DFT results

Crystal; Space group; Case; Functional; Result
In2AlMg; I-4m2, #119; +3% (001) biaxial strain, out-of-plane dimension fixed; r2SCAN meta-GGA; lowest zone-center optical phonon frequency (negative if imaginary) 76.41 cm⁻¹
BiSnIn2Cu; P3m1, #156; -; r2SCAN meta-GGA; lowest zone-center optical phonon frequency (negative if imaginary) 45.23 cm⁻¹
YRh3P; I4mm; -; r2SCAN meta-GGA; lowest zone-center optical phonon frequency (negative if imaginary) 114.2 cm⁻¹
CaLi2Se2; P-3m1, #164; -; PBEsol+D3(BJ); lowest zone-center optical phonon frequency (negative if imaginary) 109.4 cm⁻¹
Ba4ClF7; Pm, #6; -; r2SCAN meta-GGA; "lowest zone-center optical phonon frequency (negative if imaginary) 35.36 cm⁻¹; orientationally averaged electronic relative permittivity ε_r,∞ 2.447; directionally averaged long-wavelength refractive index 1.564"
PdNaCsH2; I4mm, #107; -; PET-MAD-S 1.6 (machine-learned potential); lowest zone-center optical phonon frequency (negative if imaginary) -29.33 cm⁻¹
MoCs2OF5; I4mm, #107; -; optB88-vdW; lowest zone-center optical phonon frequency (negative if imaginary) 67.23 cm⁻¹
NiRu5; P-6m2, #187; -; PET-OMat-S (machine-learned potential); lowest zone-center optical phonon frequency (negative if imaginary) 81.93 cm⁻¹
MgCd4SSe4; Imm2; -; r2SCAN meta-GGA; "lowest zone-center optical phonon frequency (negative if imaginary) 35.82 cm⁻¹; orientationally averaged electronic relative permittivity ε_r,∞ 5.815; directionally averaged long-wavelength refractive index 2.411"
Mg3Zn2O5; R-3m; -1.6% biaxial strain in the (0001) plane; DFT (PBEsol); "lowest zone-center optical phonon frequency (negative if imaginary) 94.22 cm⁻¹; mean phonon thermal conductivity κ_ph at a temperature of 300 K 11.73 W/(m·K); κ_lat ⊥ c at room temperature 13.74 W/(m·K); lattice thermal conductivity in the c direction at room temperature 7.700 W/(m·K); Tr(κ_L)/3 at room temperature with zero isotopic mass variance 12.10 W/(m·K)"
Ga2Ru3Mn; P-3m1, #164; same cell size and shape as MnNi3Ga2; HSE06 hybrid DFT; lowest zone-center optical phonon frequency (negative if imaginary) 165.9 cm⁻¹
Nb4W; C2/m, #12; -; r2SCAN meta-GGA; lowest zone-center optical phonon frequency (negative if imaginary) 108.8 cm⁻¹